First-principles data

crystal  space group  theory  remark  bulk-to-shear modulus ratio  speed of sound (longitudinal) [km/s]  shear-wave speed cs [km/s]  mean acoustic wave velocity [km/s]  Debye temperature θD [K]  lower limit of lattice thermal conductivity [W/m·K]
NdAuSn  P63mc  r²SCAN  metallic, and in good metals electrons carry most of the heat  1.87  3.71  2.07  2.31  235  0.51
La2Ru2CP2  C2/m  r²SCAN  metallic, and in good metals electrons carry most of the heat  2.01  5.45  2.98  3.32  374  0.91